Computed values

InGaZnO4 in a low-density amorphous state at 5.53 g/cm³, O atom (bonded to 2 In and 2 Zn at 2.01 to 2.16 Å), quenched sample no. 1, free of defects; LAK on r2SCAN geometries (remark: such values missed their lab check; a learned potential made the glass); ¹⁷O C_Q: -3.63 MHz